First-principles data

Calculations on Ga8Gd24O47 (space group Pm) with HSE06 yield a calculated band gap Eg of 3.6 eV.
Calculations on Y2Lu3Ge3 (space group P6_3/mcm) with r2SCAN yield a K0 of 78 GPa.
With HSE06, we obtain for Mg15CaO16 (space group Pmma) a calculated band gap Eg of 6.4 eV.
Calculations on ordered ReGa0.5Al0.5Si (space group P4mm) with r2SCAN yield a modulus of rigidity of 177 GPa and a modulus of elasticity of 420 GPa.
With r2SCAN+rVV10, we obtain for Re3W2O2N8H5 (space group P1) a modulus of rigidity of 56 GPa and a modulus of elasticity of 151 GPa.
Calculations on FeCo2Pt3 (space group Cmmm) with r2SCAN yield a formation enthalpy of -0.2 eV per atom.
With the study of doping limits (r2SCAN, against HSE06's band edges), we obtain for ordered Hg0.75Zn0.25Te0.25S0.75 (space group R3m) an n-type pinning energy below the CBM of -0.45 eV.
With r2SCAN, we obtain for a HgPd8K3(0001) slab (space group P6_3/mmc) a work function Φ of 2.5 eV.
With r2SCAN, we obtain for Pt11RuTm4 (space group P4/m) a modulus of rigidity of 87 GPa and a modulus of elasticity of 227 GPa.
Calculations on GaTi4Ge2AsO16 (space group Pmma) with r2SCAN yield a modulus of rigidity of 121 GPa and a modulus of elasticity of 307 GPa.
With r2SCAN+rVV10, we obtain for KHC2O (space group P1) a net spin moment of 0.0 μ_B/atom.
Calculations on CaY4Sb4Te (space group P4/nmm) with r2SCAN yield a V/N of 30 Å3/atom.